A surface Ti atom (bonded to 5 O, and to O of the adsorbate; 0.7 Å below the adsorbate-free surface's top heavy atom; one of 2 alike) beside reacted hexafluoroacetylacetone (enol) (split into C5HF6O2 (on Ti) and H (on O)) on bare anatase-phase TiO2 (101) substrate (coverage = 0.86/nm2) was studied in r2SCAN ΔSCF on r2SCAN+rVV10 geometries (remark: its lab check passed, but had no case like this; other products may be lower; less sure for a transition metal in a compound), where its initial-state part of the Ti 2p3/2 shift (relative to the substrate's own line) equals -0.10 eV.